Computed values

## Al4 Co1 Ir2 (R-3m)
DFT (PBEsol) results
single-crystal elastic constant C33: 278.1 GPa
single-crystal elastic constant C44: 63.65 GPa
Poisson's ratio (Hill): 0.319
polycrystalline longitudinal elastic wave velocity v_l: 5.556 km s⁻¹
polycrystalline transverse sound velocity: 2.866 km s⁻¹
Debye temperature (elastic): 394.4 K

## As1 Pd5 Si1 (P4/mmm)
r2SCAN meta-GGA results
single-crystal elastic constant C33: 215.3 GPa
single-crystal elastic constant C44: 59.60 GPa
Poisson's ratio (Hill): 0.382
polycrystalline longitudinal elastic wave velocity v_l: 4.847 km s⁻¹
polycrystalline transverse sound velocity: 2.117 km s⁻¹
Debye temperature (elastic): 287.4 K

## Ga2 In2 S3 Te1 (P3m1)
rVV10 results
single-crystal elastic constant C33: 40.54 GPa
single-crystal elastic constant C44: 8.55 GPa
Poisson's ratio (Hill): 0.285

## Cd1 O3 Sr2 (P-3m1)
r2SCAN meta-GGA results
single-crystal elastic constant C33: 171.7 GPa
single-crystal elastic constant C44: 50.34 GPa
Poisson's ratio (Hill): 0.309
polycrystalline longitudinal elastic wave velocity v_l: 5.369 km s⁻¹
polycrystalline transverse sound velocity: 2.825 km s⁻¹
Debye temperature (elastic): 375.6 K

## As2 B1 In2 N1 (P3m1)
DFT (PBEsol) results
single-crystal elastic constant C33: 186.6 GPa
single-crystal elastic constant C44: 19.90 GPa
Poisson's ratio (Hill): 0.345
polycrystalline longitudinal elastic wave velocity v_l: 4.463 km s⁻¹
polycrystalline transverse sound velocity: 2.172 km s⁻¹
Debye temperature (elastic): 273.5 K

## C1 In1 Ti2 Y1 (P4/mmm)
HSE06 hybrid DFT results
single-crystal elastic constant C33: 269.7 GPa
single-crystal elastic constant C44: 70.50 GPa
Poisson's ratio (Hill): 0.210
polycrystalline longitudinal elastic wave velocity v_l: 6.516 km s⁻¹
polycrystalline transverse sound velocity: 3.947 km s⁻¹
Debye temperature (elastic): 498.9 K

## Cu2PS4 (I-42m)
DFT (PBEsol) results
single-crystal elastic constant C33: 75.47 GPa
single-crystal elastic constant C44: 29.49 GPa
Poisson's ratio (Hill): 0.343
polycrystalline longitudinal elastic wave velocity v_l: 4.341 km s⁻¹
polycrystalline transverse sound velocity: 2.121 km s⁻¹
Debye temperature (elastic): 267.7 K

## Ir1 O2 Pd1 (R-3m)
HSE06 hybrid DFT results
single-crystal elastic constant C33: 428.0 GPa
single-crystal elastic constant C44: 44.98 GPa
Poisson's ratio (Hill): 0.363
polycrystalline longitudinal elastic wave velocity v_l: 5.218 km s⁻¹
polycrystalline transverse sound velocity: 2.420 km s⁻¹
Debye temperature (elastic): 350.3 K

## F6 Rh1 Y1 (R-3)
r2SCAN meta-GGA results
single-crystal elastic constant C33: 63.75 GPa
single-crystal elastic constant C44: 37.63 GPa
Poisson's ratio (Hill): 0.087
polycrystalline longitudinal elastic wave velocity v_l: 3.177 km s⁻¹
polycrystalline transverse sound velocity: 2.137 km s⁻¹
Debye temperature (elastic): 283.9 K

## Cu2 O4 Sr1 (I4_1/a)
DFT (PBEsol) results
single-crystal elastic constant C33: 314.6 GPa
single-crystal elastic constant C44: 47.78 GPa
Poisson's ratio (Hill): 0.332
polycrystalline longitudinal elastic wave velocity v_l: 5.680 km s⁻¹
polycrystalline transverse sound velocity: 2.851 km s⁻¹
Debye temperature (elastic): 417.4 K

## Bi1 La1 O6 Sr2 (R-3)
HISS results
single-crystal elastic constant C33: 173.7 GPa
single-crystal elastic constant C44: 50.38 GPa
Poisson's ratio (Hill): 0.301
polycrystalline longitudinal elastic wave velocity v_l: 5.464 km s⁻¹
polycrystalline transverse sound velocity: 2.917 km s⁻¹
Debye temperature (elastic): 386.6 K

## LaY4Cu (P4/mmm)
DFT (PBEsol) results
single-crystal elastic constant C33: 53.13 GPa
single-crystal elastic constant C44: 31.30 GPa
direction-averaged ω_p: 3.393 eV
unscreened plasma energy in the basal plane: 3.871 eV
ħω_p,c: 2.139 eV
bulk resistivity × MFP, directional mean: 12.74 10⁻¹⁶ Ω m²